Calculated properties

crystal  case  method  remark  minimum interatomic distance between Mo of the adsorbed molecule and W of the substrate surface [Å]
clean W(110)  dicarbonyl(methylcyclopentadienyl)(nitrosyl)molybdenum adsorbed on a full inhibitor layer of acetylacetone (enol) (bound by Hacac → C5H7O2* + ½ H2; 2.7 per nm²), less one molecule per cell,, in-plane cell area 1.48 nm²  r2SCAN+rVV10  the adsorbed molecule has taken so much charge that it has all but reacted  2.65